When the (100) surface of CaAg2Zn2 (space group I4/mmm) (8.3 Å film) is calculated with DFT-LDA, the WF is 3.96 eV.
When the Ba₅Sr₂Au₂ (112̄0) surface (space group P3̄m1) (film 6.7 angstroms in thickness) is calculated with HSE06 hybrid DFT, the WF is 2.45 eV.
When the (001) surface of Ti2As (space group I4/mmm) (7.0 Å film) is calculated with optB88-vdW, the WF is 3.04 eV.
When the V₅Pd₇ (100) surface (space group C2/m) (film 12.2 angstroms in thickness) is calculated with DFT (PBEsol), the WF is 4.54 eV.
When the Au₃In₂Sn (010) surface (space group P2₁/m) (film 7.7 angstroms in thickness) is calculated with HSE06 hybrid DFT, the WF is 3.93 eV.
We ran r2SCAN meta-GGA on a (0001) film of NbRu3 (about 9 Å thick, with Cu for the outermost Ru) and found that its WF is 4.51 eV.
When the (11-20) surface of ZrCuGa (space group P-6m2) (6.2 Å film) is calculated with DFT-LDA, the WF is 4.23 eV.
When a (0001) film of Nb4W3 (about 13 Å thick ({111} on the underlying cubic axes), with Cr for the outermost W) is calculated with mBEEF, the WF is 4.18 eV.
We ran DFT (PBEsol) on the Ti₃Co₂Au₃ (101̄0) surface (space group P6̄2m) (film 17.6 angstroms in thickness) and found that its WF is 4.09 eV.
When the (11-20) surface of TaTi2SiC4 (space group P3m1) (6.5 Å film) is calculated with DFT (PBEsol), the WF is 3.68 eV.
When the Sc₃MnAl₃Si₂ (101̄0) surface (space group P6̄2m) (film 11.4 angstroms in thickness) is calculated with DFT (PBEsol) (remark: not the ground state), the WF is 3.40 eV.
We ran DFT (PBEsol) on the NiAu₄ (110) surface (space group I4/m) (film 8.9 angstroms in thickness) and found that its WF is 5.20 eV.
We ran HSE06 hybrid DFT on a slab cut parallel to the (100) plane of RuCuAl₄ (ca. 12 Å thick) and found that its WF is 4.29 eV.
We ran optPBE-vdW on a slab cut parallel to the (110) plane of WRu₂Si (thickness t ≈ 8 Å (ordered-cell indices), Ni substitution at the outermost Ru sites) and found that its WF is 4.59 eV.
We ran HSE06 hybrid DFT on a slab cut parallel to the (110) plane of CeC₂ (cerium dicarbide) (~10 Å thick, outermost Ce replaced by La) and found that its WF is 2.39 eV.
We ran DFT (PBEsol) on the Co₃Ga₂Al (110) surface (space group P4/mmm) (film 4.0 angstroms in thickness) and found that its WF is 4.78 eV.
We ran WC on the NaGeSb (101̄0) surface (space group P6₃mc) (film 13.9 angstroms in thickness) and found that its WF is 3.75 eV.
We ran optB88-vdW on the (001) surface of TiTaO4 (space group P2/c) (5.0 Å film) (remark: doubtful) and found that its WF is 4.44 eV.
We ran BEEF-vdW on the FeZn₂ (001) surface (space group I4₁/amd) (film 21.8 angstroms in thickness) and found that its WF is 4.62 eV.
We ran r2SCAN meta-GGA on the Sc₅GeTe₅ (100) surface (space group C2/m) (film 18.1 angstroms in thickness) and found that its WF is 3.97 eV.
We ran vdW-DF3-opt2 on the MoPd₂Au₂ (101̄0) surface (space group P3̄m1) (film 4.8 angstroms in thickness) and found that its WF is 5.19 eV.
When the IrRhAl₄ (010) surface (space group C2/m) (film 5.4 angstroms in thickness) is calculated with r2SCAN meta-GGA, the WF is 4.75 eV.
We ran SOGGA on the MoAl (100) surface (space group P4/nmm) (film 4.8 angstroms in thickness) and found that its WF is 4.14 eV.
When the RhNi₃ (0001) surface (space group P6₃/mmc) (film 8.2 angstroms in thickness) is calculated with DFT (PBEsol), the WF is 5.20 eV.
When a 2D form of Ni₂SnTe₂ (space group P6₃/mmc) (N = 3 layers) is calculated with rev-vdW-DF2, the WF is 5.08 eV.
We ran r2SCAN meta-GGA on the NaLiNb₂Se₄ (101̄0) surface (space group P3̄m1) (film 12.1 angstroms in thickness) and found that its WF is 4.41 eV.
We ran HSE03+SOC on the BaScAu (100) surface (space group P4/nmm) (film 12.0 angstroms in thickness) and found that its WF is 2.49 eV.
When the (100) surface of Nb2NiGe2 (space group C2/m) (8.6 Å film) is calculated with DFT (PBEsol), the WF is 4.27 eV.
We ran r2SCAN meta-GGA on the Co₂Pt (100) surface (space group Pnma) (film 5.1 angstroms in thickness) and found that its WF is 4.68 eV.
We ran rev-vdW-DF2 on the V₄Ru₄Ir₅ (101) surface (space group I4/m) (film 10.5 angstroms in thickness) and found that its WF is 4.88 eV.
When the Ta₄CN (010) surface (space group C2/m) (film 9.3 angstroms in thickness) is calculated with r2SCAN meta-GGA, the WF is 3.66 eV.
When the Hf₂Te₃ (112̄0) surface (space group R3̄) (film 10.3 angstroms in thickness) is calculated with MS-PBEl, the WF is 4.45 eV.